Formula	Symmetry	Case	Functional	Remark	Result
symmetric tilt boundary on the (10-17) plane of hcp ruthenium, rotation axis [1-210]	-	-	r2SCAN	-	shortest ruthenium-ruthenium distance 2.48 Å
NTa	P-6m2	vacancy-mediated migration of molybdenum, substitutional on the Ta site, paired with V_Ta	r2SCAN	-	QTAIM (Bader) net atomic charge of Mo at the saddle point 1.25 e; magnetic moment of Mo at the transition state 0.76 Bohr magnetons; saddle-point relaxation volume -0.9 Å3; nearest molybdenum-nitrogen distance at the transition state 1.92 Å
clean Si(111)-2×2 with adatoms	-	gain peak (mostly the Si-H stretch of SiH bonded to four Si) in the infrared difference spectrum (after less before, reacting groups only, field normal to the surface, 20 cm-1 line width) of the step SiH3CH3(g) → SiH2CH3* + H* (at an adatom and the nearest rest atom (bare Si and bare Si)), cell covering 1.5 square nanometres	r2SCAN+rVV10	the product may have lower forms	ω_harm 2108 cm⁻¹
the gas-phase dissociative electron attachment e⁻ + BrNO → NO + Br⁻	-	-	B2GP-PLYP-D3(BJ)//ωB97X-D3(BJ)	not checked against measurements	0 K thermochemical threshold energy -2.18 eV
amorphous InGaZnO4 (a-InGaZnO4)	-	Ga atom (bonded to 5 O; 3.99 Å from the defect) at an O vacancy holding two H (charge 0; as two H on metals; the missing O was bonded to 1 In and 2 Ga; nearest metals Ga at 2.0 Å, Ga at 2.0 Å, In at 2.4 Å, Zn at 2.9 Å and Zn at 3.0 Å)	HSE06 on r2SCAN geometries	such values missed their lab check; a learned potential made the glass; the sign means little, as η is near 1	quadrupole interaction constant C_Q of the ⁷¹Ga nucleus 17.3 MHz
Ge-I	-	fluorine–nitrogen defect pair (F(i)–N(Ge)), minimum-energy configuration at every charge state	DD-r2SCAN	-	relaxation volume in charge state 0 -7.0 Å3; (dE_f/dε_∥)_min over orientations, (001) biaxial strain, tension positive, q = 0 33 meV/%; (dE_f/dε_∥)_max over orientations, (001) biaxial strain, tension positive, q = 0 59 meV/%; dE_f/dε for uniaxial stress ∥ [110] (ε > 0 in tension, q = 0, min. over orientations) -73 meV/%; maximum ∂E_form/∂ε over orientations, uniaxial tension along [110] with lateral relaxation, charge state 0 105 meV/%
gaseous BF(NH3)	-	name: amminefluoroboron	ωB97M-V without VV10//ωB97X-D3(BJ)	not checked against measurements	static isotropic electronic polarizability α_iso 5.41 Å3
initially bare α-quartz SiO2(0001), closed by siloxane bridges, after adsorbing 7.0 HBr per nm²	-	1.44 nm² cell	r2SCAN+rVV10	a rebuilt layer, which a real surface needn't reach	no. of broken back bonds (whole cell) 22
bare MgO(100)	-	reaction Mg* + Al(C2H5)3(g) → [1 Al in Mg's place, with 1 C2H5 adsorbed]* + Mg(C2H5)2(g) at a top Mg atom (originally bonded to 5 O), 1.41 nm² cell	r2SCAN+rVV10	not checked against measurements	calculated reaction energy of the conversion reaction 1.19 eV
gaseous RuCp	-	name: (cyclopentadienyl)ruthenium	ωB97M-V//ωB97X-D3(BJ)	not checked against measurements; a ground state's spin is unsure	adiabatic electron affinity EA_ad 0.48 eV; vertical photodetachment energy of the anion 0.73 eV
AlTi	P4/mmm	S at a vacancy trap on the Ti sublattice, relative to the vacancy-free host, S adjacent to 4 Ti and 8 Al, H2S as S source and H2 as by-product, pure Ti as reservoir for the removed Ti	r2SCAN+rVV10 on rescaled r2SCAN geometries	not checked against measurements; run without spin, though r2SCAN would give the crystal moments	heat of solution without zero-point correction 0.30 eV; solution energy including r2SCAN zero-point energy 0.20 eV
gaseous CoF(CO)	-	name: carbonylfluorocobalt	PBE0-D3(BJ)//ωB97X-D3(BJ)	not checked against measurements	IE_v 9.39 eV; adiabatic ionisation potential (AIP) 8.86 eV; adiabatic electron affinity EA_ad 1.44 eV
pristine tungsten (110) substrate	-	C atom (bonded to 2 O, and to 2 W of the surface) of intact adsorbed CO2, surface coverage 0.88 nm⁻²	RPBE ΔSCF on r2SCAN+rVV10 geometries	its lab check passed, but had no case like this; at best metastable, as a reacted form is lower	C 1s core-level binding energy relative to EF (calibrated against one experimental peak) 285.75 eV
Si3≡C• dangling bond near the SiO2/4H-SiC(1-100) interface	-	interface 1, depth 0.4 Å on the 4H-SiC side	TASK	one site in one model; one charge is only metastable; the same calculation in HSE06 failed its lab check	defect level (+1/0) above EV of 4H-SiC -0.56 eV
amorphous In-Ga-Zn oxide (In:Ga:Zn = 10:1:1)	-	O atom (neighbours Ga at 1.88 Å (which has 4 O), In at 2.19 Å (6 O), In at 2.21 Å (5 O), In at 2.43 Å (5 O); 3.59 Å from the defect) at interstitial H (charge -1; as H on metal; nearest metals In at 1.9 Å, In at 2.2 Å, In at 2.5 Å, In at 3.4 Å and In at 3.6 Å)	r2SCAN	such values missed their lab check; a learned potential made the glass; usually not the lowest form at this charge; includes a lasting rearrangement of the glass	C_Q(¹⁷O) -3.36 MHz; EFG asymmetry parameter η 0.58
Et2O adsorbed on hydroxylated α-Al2O3(0001), with 15.3 bridging OH per nm²	-	not dissociated, surface concentration 0.73E14 cm-2	ωB97M-V//r2SCAN+rVV10	not checked against measurements	electronic adsorption energy ΔE_ads, exothermic negative -0.70 eV